Simulation summary

Compound  Symmetry  Case  Method  Remark  Result
fluorinated (010)-oriented beta-phase Ga₂O₃, fluorine areal density 11.6×10¹⁴ cm⁻²  -  reaction Ga(OCH3)* + 2 F* → Ga vacancy + GaF2(OCH3)(g) at a top Ga atom (originally bonded to 3 F and 2 O), surface area of 1.37 nm² per cell  ωB97M-V//r²SCAN+rVV10  not checked against measurements; the surface is metastable, as it has a lower form  E_des of the etch product 5.32 eV
polar orthorhombic (Pca21) Hf0.5Zr0.5O2 with Ce on 6.25% of the cation sites  -  clamped to the polar phase's (001) plane at 0% biaxial strain, in its own lowest orientation, one quasi-random Hf15Zr15Ce2O64 cell  r²SCAN+rVV10  -  average Bader charge of Ce 2.41 e; average Bader charge of Hf 2.73 e; average Bader charge of Zr 2.69 e; average Bader charge of O -1.35 e
the reaction cyclo[CH(Si)CHCHCHCH]* → (Cp)* + Si* on Si-terminated TaSi2(10-12)  -  -  rev-vdW-DF2  not checked against measurements  ΔEr (each adsorbed species calculated separately) 0.34 eV
amorphous Ga-Zn mixed oxide with a molar Ga-to-Zn ratio of 5:1  -  O atom (bonded to 3 Ga; 2.31 Å from the defect) at an O vacancy (charge +2; the missing O was bonded to 4 Ga; nearest metals Ga at 1.9 Å, Ga at 2.1 Å, Ga at 2.2 Å, Ga at 2.4 Å and Ga at 3.6 Å)  DFT-r2SCAN  not checked against measurements; a learned potential made the glass; without the cell's charged background, about 0.2 eV higher per unit of positive charge; with the core hole its sign may differ  initial-state O 1s core-level binding energy shift relative to the O average in the defect-free film 0.66 eV; O 1s binding energy shift in the initial-state approximation, relative to the same atom without the defect 0.66 eV
indium at the Σ5 (210)[001] symmetric tilt grain boundary in bcc molybdenum  -  A = 0.89 nm² per solute  DFT-PBEsol  only its sign in r2SCAN was checked against measurements  change in ideal work of separation per segregant atom, Rice-Wang thermodynamic model, segregant remaining at its as-fractured site (negative if embrittling) -1.13 eV
polar orthorhombic (Pca21) ZrO2 with Lu on 6.25% of the cation sites and compensating vacancies on 1.56% of the O sites  -  stress-free, one quasi-random Zr30Lu2O63 cell, uniform polarization reversal with oxygen crossing the cation planes, through Pbcm  DFT-r2SCAN  the same calculation in r2SCAN+rVV10 missed its lab check; real films switch at far lower fields  intrinsic Ec from the steepest slope of the path (forward) 16.2 MV/cm; Ec,int from the path's maximum slope, backward direction 15.2 MV/cm
gas-phase fragmentation of the SbFCl₂⁻ anion to SbCl₂⁻ and atomic fluorine  -  -  ωB97M-V//ωB97X-D3(BJ)  not checked against measurements; a ground state's spin is unsure  D(0 K) 4.45 eV
Mg_Ti in a-TiN  -  site-averaged  DFT-r2SCAN  not checked against measurements; a learned potential made the glass  energy of substitution with Mg and Ti chemical potentials taken from the bulk elements 1.32 eV
InGaZnO4  P2/m  Hf on In's site next to interstitial O, Ga and Zn ordered in rows, charge +1, on the In site with 6 O at 2.17 to 2.23 Å and the O site with 1 Ga at 1.94 Å and 3 In at 2.21 to 2.23 Å  DFT-r2SCAN  such values missed their lab check  initial-state shift in O 1s core-electron binding energy (ΔCEBE) from its perfect-crystal value, for a single atom 3.3 Å from the defect center 0.38 eV; O 1s ΔBE (initial state, defective minus perfect crystal, 2-atom average at 3.9 Å from the defect center) 0.18 eV; initial-state shift in O 1s core-electron binding energy (ΔCEBE) from its perfect-crystal value, for a single atom 5.9 Å from the defect center 0.68 eV; initial-state shift in O 1s core-electron binding energy (ΔCEBE) from its perfect-crystal value, for a single atom 6.0 Å from the defect center 0.68 eV; initial-state shift in O 1s core-electron binding energy (ΔCEBE) from its perfect-crystal value, for a single atom 6.1 Å from the defect center 0.71 eV
gaseous GaCl2(OtBu)  -  name: (tert-butoxo)dichlorogallium  binary-encounter-Bethe (BEB) theory on Hartree-Fock orbitals with an ωB97M-V threshold  not checked against measurements  total electron ionization cross section at 100 eV 19.7 Å²; total electron ionization cross section at 200 eV 16.0 Å²; total electron ionization cross section at 500 eV 9.61 Å²; total electron ionization cross section at 1000 eV 5.92 Å²
reactant complex of the gas-phase abstraction Ir(EtCp)(chd) + CH3 → Ir(cyclo[C(CHCH3)CHCHCHCH])(chd) + CH4  -  doublet; chd: 1,3-cyclohexadiene  ωB97M-V//ωB97X-D3(BJ)  not checked against measurements  ΔH(298 K) relative to separated reactants -4.3 kJ mol⁻¹
amorphous In-Ga-Zn oxide (In:Ga:Zn = 3:1:1)  -  O atom (of a hydroxyl; neighbours Zn at 2.07 Å (which has 5 O), Zn at 2.24 Å (4 O), In at 2.27 Å (6 O); H at 0.982 Å; 0.98 Å from the defect) at interstitial H (charge -1; as a hydroxyl; nearest metals Zn at 2.3 Å, Zn at 2.4 Å, Ga at 2.5 Å, Ga at 2.6 Å and In at 2.6 Å)  LAK ΔSCF on r²SCAN geometries  a learned potential made the glass; it may ionize in a larger cell; metals trap two of the electrons, and in HSE06 such forms are almost never as stable as charge +1; without the cell's charged background, about 0.2 eV higher per unit of positive charge  O 1s core-level binding energy shift relative to the O average in the defect-free film 1.57 eV